{"compound": "Lu2Se2S", "space_group": "Immm, orthorhombic", "method": "strained cells' levels (r2SCAN, without spin-orbit coupling)", "hole deformation potential [eV]": 2.6}
{"compound": "PbMn2O6", "space_group": "P-31m, trigonal", "method": "Boltzmann equation in r2SCAN+U", "remark": "without scattering by spins", "lattice thermal conductivity anisotropy κ_max/κ_min at 300 K (r2SCAN+U)": 1.12, "lowest directional κL at 300 K (r²SCAN+U) [W/(m·K)]": 17.02, "directionally averaged κL at 300 K (BTE, r2SCAN+U) [W/(m·K)]": 18.44}
{"compound": "(CH8N5)(C4N5)", "space_group": "P21, monoclinic", "method": "r2SCAN, of the electrons alone, at long wavelengths", "refractive index anisotropy (Δn)": 0.276, "refractive index": 1.592}
{"compound": "LaTe3", "space_group": "Cmcm, orthorhombic", "method": "GGA-PBEsol", "ρ(300 K) [μΩ cm]": 31.8}
{"compound": "MgCdTeSe", "space_group": "R3m, rhombohedral", "method": "r²SCAN", "r2SCAN electronic dielectric constant": 5.75}
{"compound": "BaSrLaBiO6", "space_group": "P-1, triclinic", "method": "HSE06", "enthalpy of formation [eV atom⁻¹]": -2.39}
{"compound": "Fe4GeAs3", "space_group": "R3, rhombohedral", "system": "ISPIN = 1", "method": "r²SCAN", "enthalpy of formation [eV atom⁻¹]": 0.30}
{"compound": "Zn2SiS4", "space_group": "I-4", "system": "temperature: 300", "method": "GGA-PBEsol", "κL in the highest-conductivity direction (BTE, PBEsol, 300 K) [W/(m·K)]": 10.82, "average lattice thermal conductivity of the isotopically pure crystal at 300 K (BTE, PBEsol) [W/(m·K)]": 10.77, "4ph share of the total scattering rate of heat-carrying phonons in a PBEsol phonon BTE calculation at 300 K [%]": 6.8, "mean free path at which the normalised cumulative κph reaches 0.5 at 300 K in PBEsol BTE calculations [nm]": 183.7, "lattice thermal conductivity along the a axis at 300 K from the Boltzmann transport equation with the PBEsol functional [W/(m·K)]": 10.82, "lattice thermal conductivity along the b axis at 300 K from the Boltzmann transport equation with PBEsol [W/(m·K)]": 10.82}